r2SCAN meta-GGA run on Ga4P3N (No. 8) finished: mean distance from N to its 4 nearest neighbours = 2.088 Å, mean distance from P to its 4 nearest neighbours = 2.329 Å